DFT results

According to r2SCAN+D4, rhombohedral ordered CdS0.5Se0.5 (space group R3m) (remark: doubtful: the differences between the cells may be largely numerical noise or rounding) has a mean electron effective mass of 0.12 electron masses.
According to GGA-PBE, rhombohedral Al4C3 (space group R-3m) (uniaxial strain ε = -1.2% along [1-100]) (remark: doubtful) has a mean electron effective mass of 0.35 electron masses.
According to PW91, Y2Sc2InN5 (space group R3m) has a mean electron effective mass of 0.36 electron masses.
According to PBE+D3, trigonal Sn3S5Se (space group P3m1) (uniaxial strain ε = +2% along [11-20]) has a mean electron effective mass of 0.38 electron masses.
At the vdW-DF-cx level, trigonal ordered Ge0.5Si0.5O2 (space group P321) (P = 6 GPa) shows a mean electron effective mass of 0.86 electron masses.
At the GGA-PBEsol level, CsAuBr2Cl (space group Cm) (+2% biaxial strain in the (100) plane, other dimensions held) (remark: doubtful) shows a mean electron effective mass of 0.20 electron masses.
At the GGA-PBE level, trigonal LaScO3 (space group P3m1) shows a mean electron effective mass of 1.07 electron masses.
According to r²SCAN, orthorhombic YNbO4 (space group Cmmm) has a mean electron effective mass of 0.89 electron masses.
According to r²SCAN, orthorhombic ordered Ge0.0625Si0.9375 (space group Amm2) (+1.5% (010) biaxial strain, out-of-plane dimension fixed) (remark: doubtful) has a mean electron effective mass of 0.27 electron masses.
According to GGA-PBE, rhombohedral Cd2BiTaO6 (space group R-3) has a mean electron effective mass of 0.44 electron masses.
At the r2SCAN+rVV10 level, orthorhombic ordered MoS0.5Te1.5 (space group Imm2) (+1% (010) biaxial strain) shows a mean electron effective mass of 0.60 electron masses.
At the TPSS level, MgZnO2 (space group Cm) (+2.4% uniaxial strain along [010]) shows a mean electron effective mass of 0.26 electron masses.
According to GGA-PBEsol, orthorhombic BAl2P2As (space group Imm2) (remark: doubtful) has a mean electron effective mass of 0.34 electron masses.
According to rev-vdW-DF2, h-BN (P = 4.5 GPa) has a mean electron effective mass of 0.41 electron masses.
At the GGA-PBEsol level, monoclinic Pb5CdTe6 (space group C2/m) (+2% [100] uniaxial strain, lateral dimensions fixed) (remark: doubtful: the gap is so narrow that the bands may be inverted) shows a mean electron effective mass of 0.17 electron masses.
At the GGA-PBEsol level, tetragonal MgCdGe2P4 (space group I-4) (-2.4% (001) biaxial strain) (remark: doubtful) shows a mean electron effective mass of 0.36 electron masses.
At the PBE+rVV10L level, monoclinic Pb3ZrTi2O9 (space group Cm) (remark: doubtful) shows a mean electron effective mass of 0.81 electron masses.
According to revTPSS, orthorhombic YCrO3 (remark: not the ground state; doubtful) has a mean electron effective mass of 1.94 electron masses.
At the GGA-PBEsol level, rhombohedral RbGeI3 shows a mean electron effective mass of 0.14 electron masses.
At the GGA-PBEsol level, trigonal ordered GaSe0.25S0.75 (space group P3m1) (remark: doubtful) shows a mean electron effective mass of 0.17 electron masses.
According to GGA-PBEsol, HfGeSi2O8 (space group I-4m2) has a mean electron effective mass of 0.38 electron masses.
At the GGA-PBE level, antifluorite Be2C (uniaxial strain ε = -1.5% along [111]) shows a mean electron effective mass of 0.30 electron masses.
According to GGA-PBEsol, orthorhombic Tl3B2Ta2NbO12 (space group Amm2) has a mean electron effective mass of 0.67 electron masses.
According to GGA-PBEsol, monoclinic YSc2AlN4 (space group Cm) (+1.5% (100) biaxial strain, out-of-plane dimension fixed) has a mean electron effective mass of 0.26 electron masses.